Calculated properties

Task: estimate the PBE result for AsBiCu4Li2O8 (space group P4mm, #99).
Answer: formation energy -1.0 eV atom⁻¹

Q: What does PET-OMat-S+D3(BJ) (machine-learned potential) give for ordered Ga0.5Al0.5As0.5Sb0.5 (space group R3m, #160)?
A: The volume per atom is 26 Å³/atom.